Simulation summary

Sr6Au9Ag3Al10Cd2 [P2], far pair by PET-MAD-S 1.6 (machine-learned potential) => interaction energy of the pair (negative for attraction) 0.094 eV